{"compound": "Ag4Co4CuRu3", "space_group": "Cm, No. 8", "method": "r2SCAN meta-GGA", "mean separation ⟨d⟩ between copper and its 11 closest neighbors [Å]": 2.692, "mean separation ⟨d⟩ between ruthenium and its 11 closest neighbors [Å]": 2.723}